At the r2SCAN+rVV10 level, a wurtzite GaN(0001) capacitor with B-terminated TiB2(0001) electrodes under short-circuit boundary conditions (single-domain ferroelectric 8 cation planes thick, misfit taken up by straining AlB2-type TiB2, abrupt interfaces, P directed from plane 1 toward the opposite interface) (remark: not checked against measurements; the electrode is strained by up to 5.2%) shows a local cation–anion polar displacement normal to the interface at cation plane 1 of 0.66 Å, a local cation–anion polar displacement normal to the interface at cation plane 2 of 0.66 Å, a local cation–anion polar displacement normal to the interface at cation plane 3 of 0.66 Å, a local cation–anion polar displacement normal to the interface at cation plane 4 of 0.65 Å, a local cation–anion polar displacement normal to the interface at cation plane 5 of 0.66 Å and a local cation–anion polar displacement normal to the interface at cation plane 6 of 0.66 Å.